{"compound": "InGaZnO4", "space_group": "P2/m", "system": "W on In's site next to a vacancy of Zn, Ga and Zn ordered in rows, charge 0, spin 1/2, on the In site with 6 O at a mean 2.19 Å, about C1 symmetry, nucleus: In with 6 O at 2.14 to 2.24 Å, 3.34 Å from the atom with the most spin", "method": "r2SCAN on HSE06 geometries", "remark": "sensitive to the k-mesh; the isotropic part lacks core polarization", "isotropic ¹¹⁵In hyperfine coupling a [MHz]": 325, "axial ¹¹⁵In hyperfine coupling b (A∥ = a + 2b) [MHz]": 3.95}
{"compound": "bixbyite In2O3", "system": "Ag dopant on an In site, charge +1, spin 1/2, on the In site with 6 O at a mean 2.18 Å, about Ci symmetry, nucleus: In with 6 O at 2.11 to 2.22 Å, 3.84 Å from the atom with the most spin, mean of 2 alike", "method": "PBEsol on HSE06 geometries", "remark": "the isotropic part lacks core polarization", "isotropic ¹¹⁵In hyperfine coupling a [MHz]": -5.86, "axial ¹¹⁵In hyperfine coupling b (A∥ = a + 2b) [MHz]": 0.75}
{"compound": "zinc-blende InP", "space_group": "F-43m", "system": "N–O complex (N_P–O_P), charge 0, spin 1/2, about Cs symmetry, nucleus: In with 1 N at 2.25 Å and 2 P at 2.63 Å, with the most spin", "method": "HSE06", "remark": "the isotropic part lacks core polarization", "isotropic ¹¹⁵In hyperfine coupling a [MHz]": 3428, "axial ¹¹⁵In hyperfine coupling b (A∥ = a + 2b) [MHz]": 82.6}